Compound & Symmetry & Case & Theory & Volume change on inserting one Se atom [Å3] & net cell magnetic moment change ΔM for one added Se atom [μ_B] \\
\hline
Co$_{13}$Ir$_{2}$ & P$\bar{1}$, no. 2 & Se$_{i}$ defect & r²SCAN & 17.9 & -1.34 \\